Within r2SCAN + SOC, Cu4MnS4 (space group I-42m) is found to have a MAE density of -0.11 MJ/m³ and an anisotropy energy E_ani of -0.10 meV per magnetic atom. Within r2SCAN+rVV10 with HSE06 band edges, a film of Bi2SiO5 (110) on YScO3 (100) (remark: this method missed its lab check) is found to have a conduction-band edge of the film above that of the substrate of -2.26 eV. A S-site vacancy in Dy4S4Te3 (space group C2/m) (site 4g at 0 0.28 0) was studied in DD-RSH-CAM (remark: further charges may be stable; 4f levels left out), where its ε(0/+2) − E_v equals 1.54 eV and its E_c − ε(0/+2) equals 0.69 eV. Cs2PdAt2Cl4 (space group I4/mmm) was studied in r2SCAN shifted to the HSE06 gap + SOC, where its refractive index at 589 nm equals 2.49.